DFT results

Cu3GdBa2O6 in P4/mmm, no. 123 by derived from displacements and Berry phases for the dielectric response (r2SCAN+U) → lowest IR-active phonon frequency 98 cm-1
MoYO3 in Pnma, no. 62 by derived from displacements and Berry phases for the dielectric response (r2SCAN+U) → lowest IR-active phonon frequency 106 cm-1
LiMnTiO4 in C2/c by derived from displacements and Berry phases for the dielectric response (r2SCAN) → lowest IR-active phonon frequency 13 cm-1
IrBa3O6 in C2/m, no. 12 by derived from displacements and Berry phases for the dielectric response (r2SCAN) → lowest IR-active phonon frequency 92 cm-1
Mn2SiO4 in Pnma by derived from displacements and Berry phases for the dielectric response (r2SCAN+U) → lowest IR-active phonon frequency 162 cm-1
gamma-lithium iron(III) oxide by derived from displacements and Berry phases for the dielectric response (r2SCAN+U) → lowest IR-active phonon frequency 146 cm-1
FeSrSbO5 in Pbam, no. 55 by derived from displacements and Berry phases for the dielectric response (r2SCAN) → lowest IR-active phonon frequency 88 cm-1
VAlO3 in R-3, no. 148 by derived from displacements and Berry phases for the dielectric response (r2SCAN+U) → lowest IR-active phonon frequency 290 cm-1
Li7W5O16 in P1 by derived from displacements and Berry phases for the dielectric response (r2SCAN+U+rVV10) → lowest IR-active phonon frequency 45 cm-1
wolframite-type manganese molybdate in P2/c, no. 13 by derived from displacements and Berry phases for the dielectric response (r2SCAN+U+rVV10) → lowest IR-active phonon frequency 147 cm-1
olivine-type lithium nickel phosphate by derived from displacements and Berry phases for the dielectric response (r2SCAN+U) → lowest IR-active phonon frequency 222 cm-1
Fe11O12 in P-1, no. 2 by derived from displacements and Berry phases for the dielectric response (r2SCAN+U) → lowest IR-active phonon frequency 116 cm-1